Ba₃S₂Te (P3̄m1, No. 164) / AM05 / calculated Eg^dir: 1.827 eV
ordered Cd₀.₇₅Zn₀.₂₅Se (P4̄3m, No. 215) / AM05 / formation energy: -0.6 eV/atom
RbCN (Pmmn, No. 59) / PBEsol / transverse elastic wave velocity in the polycrystal: 1.343 km/s / Debye temperature ΘD from the average sound velocity: 152.8 K
CdHg₄SeTe₄ (R3m, No. 160), in the Hg₄ZnSeTe₄ lattice / PBEsol / lowest q = 0 optical phonon frequency ν_opt (minus sign if imaginary): 14.10 cm⁻¹